Simulation summary

DFT-PBEsol run on tetragonal CoIrSi in No. 129 finished: density of states within about 0.4 eV of the Fermi level = 1.117 states/eV per atom
DFT-PBEsol run on LaRh6Ge3As in P-6m2, Ga substituting for Ge, 1 in 9 finished: density of states within about 0.4 eV of the Fermi level = 0.397 states/eV per atom
DFT-PBEsol run on ZnV2O4 in P3m1, neutral O interstitial, 42-atom cell (remark: doubtful) finished: density of states within about 0.4 eV of the Fermi level = 0.512 states/eV per atom, spin polarisation near the Fermi level = 69.61 %, net spin moment of the cell = 17.95 μB, largest spin moment on one atom = 1.589 μB
DFT (LDA) run on CrSnO2 in P63/mmc, neutral Sn vacancy, 32-atom cell (remark: doubtful) finished: density of states within about 0.4 eV of the Fermi level = 0.347 states/eV per atom, spin polarisation near the Fermi level = 64.79 %